(010) monoclinic PbSnSSe surface in Cm, no. 8, 4.2 Å thick layer by HSE -> VBM depth below vacuum 5.60 eV
(100) tetragonal CaCu2GeSe4 surface in I-42m, no. 121, 6.1 Å thick layer by GGA-PBEsol -> VBM depth below vacuum 4.78 eV